## Zr2TiS6, neutral point defect V_Zr in a sheet, 27-atom cell
MS2 results
remark: doubtful
VBM depth below vacuum: 6.7 eV

## TaW7 [Pm-3], point defect Mn_W (14-fold site), 7.14% Mn
HSE results
density of states N(E) averaged over approximately EF ± 0.4 eV: 0.379 states/eV per atom